Calculated properties

Crystal & Symmetry & Case & Theory & Remark & ΔE$_{B}$(Ga 2p) relative to the perfect crystal [eV] \\
\hline
monoclinic InGaZnO$_{4}$ & P2/m, monoclinic & O self-interstitial (O$_\text{i}$), Ga and Zn ordered in rows, charge -2, atom: Ga with 5 O at 1.87 to 1.98 Å, 1.9 Å from the defect & HSE06 ΔSCF on r²SCAN geometries & such values missed their lab check, which had only other elements & -1.10 \\